[RPBE] diffusion of the pair of substitutional Cl and a vacancy on Ni sites along the Σ7 (321)[-111] symmetric tilt grain boundary in CsCl-type NiAl (remark: not checked against measurements): ΔE_seg (reference: same defect in bulk NiAl, negative = segregation favored) = -1.60 eV